Simulation summary

Within the study of a defect (r2SCAN, against HSE06's band edges, with one trapped carrier's self-interaction removed), interstitial F in Ag3AsS4 [Pmn21] is found to have a defect formation energy E_f (EF at midgap, most favorable chemical potentials) of 1.16 eV and an interstitial E_f at EF = Eg/2 (elemental chemical potential) of -1.70 eV.
Li on Mg's site in MgCdSe2 [P-4m2] was studied in the study of a defect (r2SCAN+rVV10, against HSE06's band edges, with one trapped carrier's self-interaction removed), where its defect formation energy E_f (EF at midgap, most favorable chemical potentials) equals 0.37 eV.
Interstitial Al in Bi4Si3O12 [I-43d] was studied in the study of a defect (r2SCAN, against HSE06's band edges), where its defect formation energy E_f (EF at midgap, most favorable chemical potentials) equals 3.57 eV and its interstitial E_f at EF = Eg/2 (elemental chemical potential) equals -1.18 eV.
Within the study of a defect (r2SCAN, against HSE06's band edges, with one trapped carrier's self-interaction removed), a magnesium interstitial defect in polar orthorhombic zirconium dioxide is found to have a defect formation energy E_f (EF at midgap, most favorable chemical potentials) of 0.66 eV and an interstitial E_f at EF = Eg/2 (elemental chemical potential) of 0.07 eV.
Within the study of a defect (r2SCAN, against HSE06's band edges), Sr on Lu's site in LuBi3O6 [R-3] is found to have a defect formation energy E_f (EF at midgap, most favorable chemical potentials) of 0.31 eV.
Within the study of a defect (r2SCAN+rVV10, against HSE06's band edges), an arsenic atom occupying a selenium lattice site in monoclinic C6H4B2N2SeCl6 [No. 15] is found to have a defect formation energy E_f (EF at midgap, most favorable chemical potentials) of 1.78 eV.
Within the study of a defect (r2SCAN, against HSE06's band edges, with one trapped carrier's self-interaction removed), interstitial Mg in Ca3Ta2O8 [I41/a] is found to have a defect formation energy E_f (EF at midgap, most favorable chemical potentials) of 0.29 eV and an interstitial E_f at EF = Eg/2 (elemental chemical potential) of -1.04 eV.
Within the study of a defect (r2SCAN+rVV10, against HSE06's band edges), an iron interstitial defect in cubic In3GaSb4 [No. 215] is found to have a defect formation energy E_f (EF at midgap, most favorable chemical potentials) of 2.17 eV and an interstitial E_f at EF = Eg/2 (elemental chemical potential) of 2.13 eV.
Within the study of a defect (r2SCAN, against HSE06's band edges), interstitial K in Cd2OSe [I-42d] is found to have a defect formation energy E_f (EF at midgap, most favorable chemical potentials) of 1.08 eV and an interstitial E_f at EF = Eg/2 (elemental chemical potential) of -0.45 eV.
Within the study of a defect (r2SCAN, against HSE06's band edges), a cadmium interstitial in wurtzite cadmium telluride [No. 186] is found to have a defect formation energy E_f (EF at midgap, most favorable chemical potentials) of 1.17 eV and an interstitial E_f at EF = Eg/2 (elemental chemical potential) of 1.17 eV.
Within the study of a defect (r2SCAN+rVV10, against HSE06's band edges), a sulfur interstitial defect in monoclinic antimony(III) telluride [No. 12] is found to have a defect formation energy E_f (EF at midgap, most favorable chemical potentials) of 1.57 eV and an interstitial E_f at EF = Eg/2 (elemental chemical potential) of 1.11 eV.
A carbon interstitial defect in trigonal GeSi3O8 [No. 154] was studied in the study of a defect (r2SCAN, against HSE06's band edges), where its defect formation energy E_f (EF at midgap, most favorable chemical potentials) equals 4.06 eV and its interstitial E_f at EF = Eg/2 (elemental chemical potential) equals 4.06 eV.
Within the study of a defect (r2SCAN, against HSE06's band edges), a nitrogen interstitial defect in triclinic Fe3Al2Si3 [No. 2] is found to have a defect formation energy E_f (EF at midgap, most favorable chemical potentials) of 3.62 eV and an interstitial E_f at EF = Eg/2 (elemental chemical potential) of 0.62 eV.
Within the study of a defect (r2SCAN, against HSE06's band edges), a vanadium atom occupying a gallium lattice site in orthorhombic gallium tantalate [No. 30] is found to have a defect formation energy E_f (EF at midgap, most favorable chemical potentials) of -0.09 eV.
A sulfur interstitial defect in tetragonal BeGeSb2 [No. 122] was studied in the study of a defect (r2SCAN+rVV10, against HSE06's band edges), where its defect formation energy E_f (EF at midgap, most favorable chemical potentials) equals 3.53 eV and its interstitial E_f at EF = Eg/2 (elemental chemical potential) equals 1.05 eV.
Within the study of a defect (r2SCAN, against HSE06's band edges), a tin atom occupying a sulfur lattice site in rhombohedral ZnAlPS [No. 160] is found to have a defect formation energy E_f (EF at midgap, most favorable chemical potentials) of 2.81 eV.
A silver atom occupying a germanium lattice site in trigonal Ge2As2Se5 [No. 164] was studied in the study of a defect (r2SCAN+rVV10, against HSE06's band edges), where its defect formation energy E_f (EF at midgap, most favorable chemical potentials) equals -0.82 eV and its ΔHf of the defect at EF = E_VBM + Eg/2 on its energetically preferred site, in its most favorable growth limit equals -0.82 eV.
Within the study of a defect (r2SCAN+rVV10, against HSE06's band edges), a sulfur interstitial defect in rhombohedral CsK2Au3Sb2 [No. 166] is found to have a defect formation energy E_f (EF at midgap, most favorable chemical potentials) of 1.37 eV and an interstitial E_f at EF = Eg/2 (elemental chemical potential) of -0.07 eV.
Within the study of a defect (r2SCAN+rVV10, against HSE06's band edges), an antimony atom occupying a germanium lattice site in orthorhombic Ge4Se9 [No. 29] is found to have a defect formation energy E_f (EF at midgap, most favorable chemical potentials) of 0.93 eV.
Within the study of a defect (r2SCAN, against HSE06's band edges), a gallium interstitial defect in cubic In4GeSe4 [No. 205] is found to have a defect formation energy E_f (EF at midgap, most favorable chemical potentials) of 0.91 eV and an interstitial E_f at EF = Eg/2 (elemental chemical potential) of 0.88 eV.
A copper atom occupying a magnesium lattice site in hexagonal Mg8ZnN6 [No. 193] was studied in the study of a defect (r2SCAN, against HSE06's band edges), where its defect formation energy E_f (EF at midgap, most favorable chemical potentials) equals 1.66 eV.
A hydrogen interstitial defect in cubic In3GaO6 [No. 206] was studied in the study of a defect (r2SCAN, against HSE06's band edges), where its defect formation energy E_f (EF at midgap, most favorable chemical potentials) equals -0.38 eV.
A nitrogen atom occupying an oxygen lattice site in orthorhombic Ti2Sn3O10 [No. 35] was studied in the study of a defect (r2SCAN, against HSE06's band edges), where its defect formation energy E_f (EF at midgap, most favorable chemical potentials) equals 2.79 eV.
Mg on In's site in InS [Pnnm] was studied in the study of a defect (r2SCAN, against HSE06's band edges, with one trapped carrier's self-interaction removed), where its defect formation energy E_f (EF at midgap, most favorable chemical potentials) equals 1.40 eV.
Within the study of a defect (r2SCAN, against HSE06's band edges), a nickel interstitial defect in monoclinic Cd2Ge2AsP3 [No. 5] is found to have a defect formation energy E_f (EF at midgap, most favorable chemical potentials) of 1.71 eV and an interstitial E_f at EF = Eg/2 (elemental chemical potential) of 0.97 eV.
Within the study of a defect (r2SCAN+rVV10, against HSE06's band edges), a cadmium atom occupying a bismuth lattice site in trigonal Bi2Ge2S5 [No. 164] is found to have a defect formation energy E_f (EF at midgap, most favorable chemical potentials) of -0.27 eV.
Bi on Sn's site in 4H-SnS2 [P63mc] was studied in the study of a defect (r2SCAN+rVV10, against HSE06's band edges), where its defect formation energy E_f (EF at midgap, most favorable chemical potentials) equals 1.08 eV.
A silver atom occupying a beryllium lattice site in rhombohedral ZnBeS2 [No. 160] was studied in the study of a defect (r2SCAN, against HSE06's band edges, with one trapped carrier's self-interaction removed), where its defect formation energy E_f (EF at midgap, most favorable chemical potentials) equals -0.41 eV and its ΔHf of the defect at EF = E_VBM + Eg/2 on its energetically preferred site, in its most favorable growth limit equals -0.41 eV.
Within the study of a defect (r2SCAN, against HSE06's band edges, with one trapped carrier's self-interaction removed), a tantalum atom occupying an indium lattice site in orthorhombic Ca3In2O6 [No. 26] is found to have a defect formation energy E_f (EF at midgap, most favorable chemical potentials) of -1.00 eV.
A nickel atom occupying an aluminum lattice site in tetragonal Ga3AlP4 [No. 121] was studied in the study of a defect (r2SCAN, against HSE06's band edges), where its defect formation energy E_f (EF at midgap, most favorable chemical potentials) equals 1.44 eV.
A lithium atom occupying an indium lattice site in indium(III) phosphide was studied in the study of a defect (r2SCAN, against HSE06's band edges), where its defect formation energy E_f (EF at midgap, most favorable chemical potentials) equals 1.86 eV.
Within the study of a defect (r2SCAN, against HSE06's band edges), an antimony atom occupying an oxygen lattice site in cubic copper(I) oxide [No. 224] is found to have a defect formation energy E_f (EF at midgap, most favorable chemical potentials) of 3.69 eV.